Compound; Space group; Case; Theory; Remark; Result
the reaction MoF6* → MoF5* + F* on Si-terminated tetragonal MoSi2(112) precovered with 9.7 F per nm²; -; 1.24 nm² cell; harmonic transition-state theory on optB88-vdW//rev-vdW-DF2; "the same calculation in rev-vdW-DF2 missed its lab check on clean surfaces' barriers; the barrier may be too high, as the path starts above the reactants' lowest state; the surface itself rearranges; the layer rearranges into a higher form than its reference, and a lower one may exist; may include a further rebuilding of the surface; any barrier to entering the layer is left out"; log₁₀ of the reaction probability per gas-surface collision at 300 °C, without blocking by the layer 0.0
hexagonal GaN; P6_3mc, #186; (10-10) inversion domain boundary with the IDB* structure, εxx = εyy = +2%, with x and y in the plane; HSE06 on r2SCAN geometries; not checked against measurements; planar fault energy 222 mJ/m²
gas-phase reaction Si(OCH3)3(CH2CH2CH3) + HOSiH2OSiH2OH → Si(OCH3)2(CH2CH2CH3)(OSiH2OSiH2OH) + CH3OH; -; "second reactant: a molecular model of a pair of neighbouring silanols; surface modeled: silica"; ωB97X-D3(BJ); -; Mayer bond order (MBO) of the newly formed H–O bond in the second product 0.98
surface-bound Al(CH3CH(CH2)CH3)3Cl on Al3Ti(110) with aluminum termination; -; -; rev-vdW-DF2; this method missed its lab check; ΔE_form (ref. Al(s), CH4(g), HCl(g), H2(g)) 5.19 eV
otherwise clean Si(001)-2×1 with one C atom replacing the atom at the nearest equivalent top site not bonded to the site; -; "reaction SiH2* → SiH* + H* (decomposition of an adsorbed fragment; the group's H moves to a surface Si atom that is two bonds from its site) bridging the two atoms of one dimer (Si and Si), 2.36 nm² slab cell"; rev-vdW-DF2//r2SCAN+rVV10; "not checked against measurements; the path was followed in a higher electronic state"; reaction energy 0.16 eV
CaF2-type NiSi2; -; Mg_Ni center; RPBE; not checked against measurements; "relaxation volume ΔV_rel 18.5 Å3; slope of the defect formation energy versus biaxial strain in the (001) plane (tensile positive) -93 meV/%; ∂E_form/∂ε for [100] uniaxial loading with free lateral relaxation, tensile strain positive -27 meV/%"
(2×1) Ge(100) with one hydrogen atom chemisorbed on each atom of the surface dimers; -; "etch step (*Ge)GeF3 + HCl(g) → *GeH + GeClF3(g) (HCl breaking the last Ge-Ge back bond; once the site has reacted with 2 HF), periodic slab with a lateral area of 1.28 nm²"; HSE06-D3(BJ)//r2SCAN+rVV10 with a ωB97M-V cluster correction; "not checked against measurements; a better way to the gas may need less; may include the relief of strain in an etched pit; other bonds change too"; desorption energy of the gas-phase product 0.43 eV
a-SiO2 with a surface OH coverage of 4.1 per nm²; -; "reaction [CHO2]* + Hf(NMe2)4 → NMe2* + [CHO2]Hf(NMe2)3 (Hf(NMe2)4 = tetrakis(dimethylamido)hafnium) at a full inhibitor layer of HCOOH (bound by HCOOH + OH* → CHO2* + H2O; 4.1 per nm²), lateral cell area: 1.45 nm²"; ωB97M-V//r2SCAN+rVV10; "not checked against measurements; one patch of a glass that a learned potential made; the slab has a lower form"; "energy of the adsorbed products relative to the separated reactants -1.95 eV; ΔEr for non-interacting reactants going to non-interacting products -1.19 eV"
CH3C(CH2)N adsorbed on the Mo(110) surface; -; -; r2SCAN+rVV10//rev-vdW-DF2; the same calculation in rev-vdW-DF2 missed its lab check; formation energy E_f with respect to gaseous CH4, NH3 and H2 0.96 eV
Mo self-diffusion along the coincidence interface of Mo(110) with Ta-terminated WC-type TaN(0001); -; surface cell ratio 15:14, misorientation 0.4°, ε1 = 1.4% and ε2 = -0.7% in TaN; DFT (PBEsol); "the same calculation in r2SCAN missed its lab check; an idealized interface; metastable, as the host can rebuild around the defect"; "Mo self-interstitial Em ∥ [-111] 0.81 eV; Mo self-interstitial Em ∥ [1-12] 0.44 eV"
V_O near the interfaces of SiO2 on polar-terminated GaN; -; 1.2 Å into the amorphous SiO2 from interface 1, the Ga face, (0001), of GaN against SiO2, total charge +1, reaction: H in the O vacancy → the vacancy + H on a nearby anion; hybrid DFT (HSE06); "one path at one site in one model; not checked against measurements"; Ea (forward) 2.45 eV
solid Al(thf)Br3; -; molecular crystal, space group P21, an ordered model of a disordered crystal; r2SCAN+rVV10//rev-vdW-DF2; the same calculation in rev-vdW-DF2 missed its lab check on differences between like compounds; "ΔE_sub (static, no vibrations) 105.8 kJ mol⁻¹; ΔH_sub(298 K) 101.8 kJ mol⁻¹"
GaP; -; O_P center, spin magnetic moments of 1 and 0 μB in charge states 0 and -1, respectively; DFT (r2SCAN); "one vibration describes it poorly; from an extrapolated curve; such barriers missed their lab check, and real ones can be far lower"; classical h⁺ capture barrier (CCD curve crossing, q_initial = -1) 0.06 eV
Pt(111)/amorphous ZrO2/Pt(111) stack; -; "Zr atom (bonded to 7 O at 2.06 to 2.40 Å; 4.8 Å into the amorphous ZrO2 from the electrode's outer plane) in a stack"; PBEsol ΔSCF on r2SCAN geometries; "atoms' shifts narrowly missed their lab check; one small model of the interface; the oxide's binding energies are probably too high"; Zr 3d core-level shift relative to the free ZrF4 molecule (solid BE from EF, molecular BE from E_vac) -9.57 eV
gaseous MnH(CO)3; -; name: tricarbonylhydridomanganese; ωB97M-V//ωB97X-D3(BJ); "not checked against measurements; a ground state's spin is unsure"; "vertical ionization energy 7.40 eV; adiabatic IP 6.72 eV"
the reaction Al(CH3CH(CH2)CH3)* → Al* + CH3CH(CH2)CH3* on Al/Co-terminated CoAl(110); -; -; rev-vdW-DF2; this method puts whole depositions too far uphill; reaction energy with each species adsorbed separately 0.54 eV
a-InGaZnO4; -; "Ga atom (bonded to 5 O; 3.56 Å from the defect) at an O vacancy holding two H (charge 0; as two H on metals; the missing O was bonded to 2 In and 1 Ga; nearest metals In at 2.0 Å, Ga at 2.0 Å, In at 2.9 Å, Ga at 3.6 Å and Ga at 3.9 Å)"; DFT (r2SCAN); "not checked against measurements; a learned potential made the glass; includes a lasting rearrangement of the glass; with the core hole its sign may differ"; "ΔEB(Ga 1s, initial state) with respect to the pristine-film Ga average 0.06 eV; initial-state ΔBE(Ga 1s) vs. the same atom without the defect 0.24 eV"
reactant complex of the gas-phase reaction Mo(cyclo[CH2CHCHCHCHCHCH])(CO)2 + B(OH)(OSiH3)2 → MoH(cyclo[CH2CHCHCHCHCHCH])(OB(OSiH3)2)(CO)2; -; "singlet; second reactant: a molecular model of boron's hydroxyl; surface modeled: silica"; PW6B95-D3(BJ)//ωB97X-D3(BJ); not checked against measurements; enthalpy relative to the separated reactants at 298 K -111.8 kJ mol⁻¹
bond scission of adsorbed CH2OH that gives CHOH* and H* on ruthenium (10-15); -; -; r2SCAN+rVV10//rev-vdW-DF2; the same calculation in rev-vdW-DF2 missed its lab check; ETS − EIS, with the adsorbed reactant as initial state 0.51 eV
zinc-blende GeSi; F-43m, #216; La_Si center; hybrid DFT (HSE06); "not converged with the cell's size; a charge may not be stable; not checked against measurements"; "zero-phonon line (ZPL) for electron capture at q = 0 0.56 eV; Franck–Condon shift for electron capture at charge 0 0.25 eV; average phonon energy ⟨ħω⟩ for electron trapping at a defect of charge 0 19 meV; lower-bound Huang-Rhys factor for capture of an electron by the defect with charge 0 13.3; classical activation energy for non-radiative electron capture by a centre of charge 0 0.09 eV; luminescence peak if a centre of charge 0 captures an electron radiatively 0.31 eV"
low-k organosilicate glass (SiCOH) with a 1:3 CH3:Si ratio (Si30C10O55H30 supercell); -; one H2O molecule, at the bottleneck of one simulation cell, within a ring of 10 Si and 10 O, centered 2.58 Å from the nearest atom of the unperturbed glass, shortest contact H···O 1.86 Å; transition-state theory on r2SCAN+rVV10; "not checked against measurements; the glass is a bond-switching model; uncertain by an order of magnitude or more; a real film may be far more permeable"; "log10 permeability coefficient (mol m⁻¹ s⁻¹ Pa⁻¹) for that cell at 200 °C, dilute gas -15.5; log10 permeability coefficient (mol m⁻¹ s⁻¹ Pa⁻¹) for that cell at 400 °C, dilute gas -15.4"
PdTeI; P42/mmc; r2SCAN structure; r2SCAN + Boltzmann transport with a constant mean free path; "not checked against measurements; without dispersion, so weakly bound layers or chains may lie too far apart"; "transverse orbital magnetoresistance ratio averaged over three axes for field times mean free path of 100 T nm 1.1 %; transverse orbital magnetoresistance ratio averaged over three axes for field times mean free path of 1000 T nm 40 %; three-axis-averaged longitudinal orbital magnetoresistance at Bλ = 100 T·nm 0.72 %; three-axis-averaged longitudinal orbital magnetoresistance at Bλ = 1000 T·nm 15 %"
encounter complex in the gas-phase protolytic reaction of RuF5 with N2H4 yielding Ru(NH2NH)F4 and HF; -; total spin 3/2; ωB97X-D3(BJ); spin-contaminated; "distance between the Ru and F atoms whose bond is broken in the reaction 2.08 Å; Ru-F Mayer bond order (bond broken by the reaction) 0.48; distance between the H and N atoms whose bond is broken in the reaction 1.08 Å; H-N Mayer bond order (bond broken by the reaction) 0.79; Ru–N distance (bond formed in the reaction) 3.65 Å; Mayer bond order of the Ru–N bond formed in the reaction 0.00"
the reaction CH3CH* → CH3C* + H* on Al-terminated RuAl(100); -; -; harmonic transition-state theory on optB88-vdW//rev-vdW-DF2; the same calculation in rev-vdW-DF2 missed its lab check on barriers; "log10 of the forward rate constant in s⁻¹ at 200 °C -2.1; log10 of the forward rate constant in s⁻¹ at 300 °C 0.5; log10 of the forward rate constant in s⁻¹ at 400 °C 2.4; base-10 logarithm of the per-site reverse rate constant in s⁻¹ at 300 °C and unit coverages 6.1"